First-principles data

Formula; System; Theory; Sb···N separation in the bond undergoing cleavage [Å]; Mayer bond order of the breaking Sb–N bond; B···H separation in the bond undergoing cleavage [Å]; Mayer bond order of the breaking B–H bond; Forming Sb–H bond length [Å]; Mayer bond order of the developing antimony–hydrogen bond
transition state of the gas-phase ligand exchange Sb(N(CH3)2)3 + BH3 → SbH(N(CH3)2)2 + BH2N(CH3)2; singlet path; ωB97X-D3(BJ); 2.61; 0.18; 1.43; 0.41; 1.82; 0.52